Calculated properties

Crystal; Symmetry; Case; Theory; Remark; Emission linewidth at 0 K for electron capture by the +3 charge state [eV]
beta-Ga₂O₃; C2/m, #12; Mo incorporated on the Ga sublattice (Mo_Ga), Ga site with O coordination number 4 and average bond distance 1.84 Å, supercell moment 0 μB for charge +3, 1 μB for charge +2, metastable atomic arrangement for charge +2; HISS; such values missed their lab check; 0.55